Calculated properties

boron-assisted abstraction MoO₂I₂* + B* → MoO₂I* + BI* on Mo(321) precovered with 16.2 B per nm², A = 1.11 nm²
functional: rev-vdW-DF2
remark: the search may have missed a lower arrangement of the layer
breaking Mo-I bond distance at the TS: 4.20 angstrom
d(I–B) at the transition state for the incipient bond: 2.58 angstrom
ν‡ (magnitude of the imaginary frequency, fixed slab): 52 cm⁻¹
net charge on the adsorbate at the saddle point (Bader partitioning): -1.40 e
ZPE correction to the forward barrier: -0.04 eV